First-principles data

crystal, system, method, remark, result
near-interfacial H_i defect in an a-HfO2/a-SiO2 stack, "1.8 Å into the amorphous HfO2 from interface 1, bonded to 1 O at charge +1, bonded to 2 Hf at charge -1", HSE06, "one site in one model; the H stays a proton, with its electrons on the stack's own atoms; this method missed its lab check", isotropic 177Hf hyperfine parameter at the most spin-polarized atom in charge state 0 156.8 MHz
an O vacancy near the interface of orthorhombic HfO2(100) on amorphous Al2O3, "2.8 Å into the orthorhombic HfO2 from interface 2, at a site bonded to 4 Hf", HSE06, one site in one model; this method missed its lab check, isotropic 177Hf hyperfine parameter at the most spin-polarized atom in charge state +1 58.6 MHz